First-principles data

Formula, Symmetry, Case, Method, Result
RaBe2P2, I4/mmm, -, HSE06, mean atomic volume 18.6 A^3/atom
Co₄Pt₃Ni, Immm, -, HISS, magnetization M 1.26 μB/atom
Ta₃Ti₂VC₆, P1̄, -, r2SCAN+SOC, density of electronic states g(E) within roughly 0.4 eV on either side of the Fermi level 0.345 states/eV per atom
Ir₄Rh₅(110), I4/mmm, t_film = 11.4 Å, LDA, density of electronic states g(E) within roughly 0.2 eV on either side of the Fermi level 1.204 states/eV per atom